Calculated properties

Ni₂YP₂ [I4/mmm], r2SCAN-relaxed structure | r2SCAN | specific Sharvin conductance, (001) plane: 0.514 ×10¹⁵ S/m² | specific Sharvin conductance, (100) plane: 0.446 ×10¹⁵ S/m² | specific Sharvin conductance, (110) plane: 0.439 ×10¹⁵ S/m² | specific Sharvin conductance, (101) plane: 0.469 ×10¹⁵ S/m² | specific Sharvin conductance, (111) plane: 0.453 ×10¹⁵ S/m²
(20-25)[1-210] symmetric tilt GB in hcp Zr | r2SCAN + Landauer transport (remark: this method missed its lab check; may depend on the cell's size) | area-normalized resistance: 1.76 fΩ m² | mean electron reflectance: 49.8 % | G/A (Landauer): 0.2825 ×10¹⁵ S/m²
Bi on O's site in free-standing monolayer BiOCl | HSE06 (remark: the same atoms are lower as another defect; such values missed their lab check) | (+/-) level relative to the valence band maximum: 2.32 eV | (+/-) level's depth below the conduction band minimum: 1.45 eV | absolute (+1/-1) transition level (vacuum level = 0): -5.86 eV
amorphous SiO₂ with 4.1 OH/nm², MoCl5 adsorbed on a full inhibitor layer of trimethoxy(phenyl)silane (bound by SiPh(OMe)3 + H* → SiC8H11O2* + CH4O; 2.1 per nm²), less one molecule per cell,, 1.45 nm² supercell | rev-vdW-DF2//r2SCAN+rVV10 (remark: not checked against measurements; one patch of a glass that a learned potential made; the reference layer relaxed to a lower form; the slab has a lower form) | energy of molecular adsorption, with negative values meaning bound: -1.00 eV
Al₃O₃N glass, one He atom, transition state at the bottleneck of one cell, in a ring of 4 Al, 1 N and 3 O atoms, centered 0.97 Å from the nearest atom of the unperturbed glass, shortest contact He–O 1.87 Å | r2SCAN+rVV10 (remark: a learned potential made the glass; bonds of the glass change) | net Bader charge of the helium atom: -0.05 e | maximum atomic displacement of the glass: 1.00 Å | E_strain (glass): 0.83 eV | ΔE_strain remaining in the host after gas removal: 0.25 eV
bare RuAl(110), N atom (in C2H6N; bonded to 2 C, and to Al and Ru of the surface) of reacted Sn(NMe2)4 (split into C6H18N3Sn (on Al and Ru) and C2H6N (on Al and Ru)), coverage 1.00 per nm² | PBEsol ΔSCF on r2SCAN+rVV10 geometries (remark: not checked against measurements; other products may be lower) | vacuum-referenced N 1s binding-energy shift (using the adsorbate-free surface work function) relative to N bonded to 2 C and Sn in gaseous Sn(NMe2)4: -0.36 eV
In₂O₃ in the amorphous phase, O atom (bonded to 3 In; 2.71 Å from the defect) at an O vacancy holding two H (charge 0; as two H on metals; the missing O was bonded to 4 In; nearest metals In at 1.8 Å, In at 2.4 Å, In at 2.5 Å, In at 3.1 Å and In at 3.7 Å) | r2SCAN (remark: such values missed their lab check; a learned potential made the glass) | ¹⁷O quadrupolar coupling constant C_Q: 4.90 MHz | electric-field-gradient (EFG) asymmetry η: 0.32
wurtzite GaN with B on 2.08% of the cation sites, stress-free, one quasi-random Ga47BN48 cell, single domain | HSE06 (remark: the same calculation in r2SCAN+rVV10 missed its lab check) | piezoelectric strain coefficient d33: 2.5 pm/V | piezoelectric strain coefficient d31: -1.3 pm/V | piezoelectric strain coefficient d15: -2.8 pm/V | piezoelectric strain coefficient d33,f of a laterally clamped film, along c: 1.85 pm/V
ruthenium (10-15) surface with adsorbed NH₃, surface cell area 1.35 nm² | rev-vdW-DF2 (remark: at best metastable in rev-vdW-DF2; the program warned about an electronic state) | average binding energy per adsorbate at 8.9 per nm², with negative meaning bound: -0.64 eV
gaseous MoO2⁻, anion of: molybdenum dioxide | ωB97M-V//ωB97X-D3(BJ) | ground-state spin multiplicity (2S + 1): 4
clean In-adatom InN(0001)-(2×2) surface, reaction H2(g) → H* + H* (dissociative adsorption; H goes to the In adatom and H to the In rest atom) at an adatom and the nearest rest atom (bare In and bare In), 1.30 nm² surface cell | r2SCAN+rVV10 (remark: this method missed its lab check on barriers; the path was followed in a higher electronic state) | activation barrier from the adsorbed state: 0.58 eV | ΔE‡ measured from the infinitely separated reactants: 0.45 eV | reverse barrier height E_b,rev: 1.17 eV | max(E_j − E_i) over all states i and later states j of the reaction path: 0.58 eV
clean (100)-oriented TiN surface, Si atom (bonded to 3 H and Si, and to N of the surface) of intact adsorbed Si2H6, adsorbate coverage of 0.86 per nm² | PBEsol ΔSCF on r2SCAN+rVV10 geometries (remark: not checked against measurements) | vacuum-referenced Si 2p3/2 binding-energy shift (work function of the adsorbate-free surface added) vs. gas-phase Si₂H₆ (Si bonded to 3 H and Si): -2.43 eV
O vacancy near the amorphous SiO₂/amorphous InGaZnO₄ interface, 0.8 Å deep in the a-InGaZnO₄ layer measured from interface 1, bonded to 1 Ga, 1 In and 1 Si | HSE06 (remark: one site in one model; a metastable level; the glass itself may hold the carrier; this method missed its lab check) | defect level (+1/0) above E_V of a-InGaZnO₄: 2.61 eV | E_c − E(+1/0), amorphous InGaZnO₄: 0.01 eV | defect level (+1/0) above E_V of a-SiO₂: 2.99 eV | E_c − E(+1/0), amorphous SiO₂: 4.48 eV
interstitial O at the Σ5 (310)[001] symmetric tilt grain boundary in L12 Al3Sc, one solute atom per 1.06 nm² | r2SCAN (remark: not checked against measurements) | Rice-Wang change in cleavage work per impurity atom (negative when embrittling), impurity left in place on cleavage: -0.58 eV | change in the Griffith work of interfacial separation due to the solute (solute left at the site where cleavage finds it): -0.09 J/m² | bulk-to-free-surface segregation energy of an interstitial solute in Al₃Sc, solute left as cleaved (negative ⇒ segregation favoured): -1.50 eV
amorphous InGaZnO4 (cooled at 3 K/ps), O atom (bonded to 4 In; to 4 In and 1 Zn without the defect; 2.56 Å from the defect) at an O vacancy holding two H (charge +2; as one H on metal and a hydroxyl; the missing O was bonded to 2 In and 1 Ga; nearest metals Ga at 1.9 Å, In at 2.0 Å, In at 2.3 Å, Ga at 3.3 Å and Zn at 3.6 Å) | r2SCAN (remark: such values missed their lab check; a learned potential made the glass; the sign means little, as η is near 1) | ¹⁷O quadrupolar coupling constant C_Q: 3.25 MHz | electric-field-gradient (EFG) asymmetry η: 0.93
a rearranged form of amorphous Al2O3 with OH, after replacing 0.9 OH per nm² by Br, 1.11 nm² cell | r2SCAN+rVV10 (remark: one patch of a glass that a learned potential made) | mean QTAIM (Bader) atomic charge of added Br bonded to 1 Al: -0.80 e | d(Br-Al), mean for added Br bonded to 1 Al: 2.339 Å
Si(110) with a single hydrogen atom chemisorbed on each first-layer silicon atom, etch step (*Si)(*SiH)SiF2 + H2O(g) → (*SiH)SiF2(OH) + *SiH (H2O breaking the Si-Si back bond; once the site has reacted with 1 HF), 1.25 nm² surface cell | r2SCAN+rVV10 | Si-O distance at the transition state (a bond that the reaction forms): 1.86 Å | Si-H distance at the transition state (a bond that the reaction forms): 2.28 Å | scissile O–H bond length in the transition structure: 1.01 Å | TS bond distance of the Si–Si bond cleaved in the reaction: 3.20 Å
wurtzite zinc monoxide [P6₃mc], substitutional carbon on the oxygen site, neutral defect with 2 unpaired electrons, concentration 1 × 10²⁰ cm⁻³ | HSE06 (partly with r2SCAN force constants) + T-matrix and Boltzmann transport (remark: the same calculation in r2SCAN missed its lab check; leaves out scattering by the defect's spin or reorientation; the change in the bonds probably reaches beyond the atoms calculated; from a small supercell, whose images affect the defect strongly) | average inverse relaxation time for phonon-defect scattering at 1.5 THz: 21 ns⁻¹ | average inverse relaxation time for phonon-defect scattering at 2 THz: 48 ns⁻¹ | average inverse relaxation time for phonon-defect scattering at 3 THz: 37 ns⁻¹ | average inverse relaxation time for phonon-defect scattering at 4 THz: 23 ns⁻¹
Ga₂O₃ in the amorphous phase, Ga atom (neighbours O at 1.84, 1.87 and 1.90 Å; nearest metal Ga at 3.07 Å; 1.71 Å from the defect) with the most spin in its sphere at an O vacancy holding one H (charge 0; as H on metal; the missing O was bonded to 3 Ga; nearest metals Ga at 1.7 Å, Ga at 1.9 Å, Ga at 2.5 Å, Ga at 3.3 Å and Ga at 3.3 Å) | HSE06 on r2SCAN geometries (remark: not checked against measurements; a learned potential made the glass; this method's Ga and In couplings were 30 to 70% too small in two measured radicals; the isotropic part lacks core polarization; this form is never the stable one in HSE06) | a_iso for ⁶⁹Ga: 4023 MHz | ⁶⁹Ga hyperfine tensor eigenvalue closest to zero: 3936 MHz | ⁶⁹Ga hyperfine tensor eigenvalue of second-largest magnitude: 3937 MHz | ⁶⁹Ga hyperfine principal value (largest in magnitude): 4197 MHz
CCHCHC(ads) on Mo(321) | rev-vdW-DF2 | shortest interfacial C–Mo bond, adsorbate C to surface Mo: 2.12 Å | adsorbate C–C bond length: 1.45 Å | C–H bond length in the adsorbate: 1.10 Å
W at the Ru/TiN coincidence phase boundary, (0001) plane of Ru against the N-terminated (111) plane of TiN, one impurity atom per 1.01 nm², near-coincidence match of 16:13 surface cells, in-plane rotation 13.9°, misfit accommodated by straining TiN 0.3% and 0.3% | PBEsol (remark: the same calculation in r2SCAN missed its lab check; an idealized interface, with no sites tried inside the TiN) | free-surface minus interface segregation energy per solute atom (Rice-Wang, negative = embrittling), with the solute on the Ru fracture surface: 0.68 eV
4-layer stack of H-MoTe2 in AbA BcB CaC AcA stacking, stacking notation starts at the bottom, capitals mark anions | rev-vdW-DF2 (remark: not checked against measurements) | difference in mean electrostatic potential at the atomic sites (layer 2 minus layer 1, counted from the bottom): -47.8 mV | difference in mean electrostatic potential at the atomic sites (layer 3 minus layer 2, counted from the bottom): -56.5 mV | difference in mean electrostatic potential at the atomic sites (layer 4 minus layer 3, counted from the bottom): -11.4 mV
B_Si + H near the SiO₂/Si(001) interface, Si side of interface 1, d = 3.7 Å | HSE06 (remark: one site in one model; not checked against measurements) | energy of passivation with H₂ molecules as the source or sink of atoms (E_F midway between the Si VBM and CBM, negative if exothermic): 0.45 eV
Rh_3 cluster on the clean m-HfO₂(-111) surface, before reaction with the surface | PBEsol (remark: the same calculation in r2SCAN+rVV10 missed its lab check) | energy of the heaped or upright form less the flat-lying form: 0.13 eV